DFT results

Formula & Symmetry & Functional & Remark & Mixing energy relative to Fe₂O₃ and Ga₂O₃ in the R3̄c structure [meV per atom] \\
\hline
LiNbO3-type GaFeO₃ & R3c & r²SCAN+rVV10 & not the ground state; doubtful: it includes the strain energy of another functional's geometry & -133.6 \\